Calculated properties

Within HSE06 on r2SCAN+rVV10 geometries, cerium-doped HfO2 in the polar Pca2_1 phase, Ce on 6.25% of cation sites ((111) film, biaxial strain ε = -2%, one quasi-random cation arrangement in a Hf30Ce2O64 cell) (remark: not checked against measurements) is found to have a calculated band gap (counting any defect levels) of 4.1 eV.